Computed values

Formula  System  Functional  WBI(Ge–S_leaving)  Partial charge on the leaving sulfur from intrinsic atomic orbital analysis [e]
fourth transition state in the aqueous oxidation of the Ge-S bond of GeH2(OH)-SGeH3 (a cluster model of GeS2) by H2O2  3 further explicit waters, etchant at 1 mol/L, multistep oxidation; at this point: Ge-S breaks and H transfer  ωB97M-V/SMD//B3LYP-D4  0.32  0.21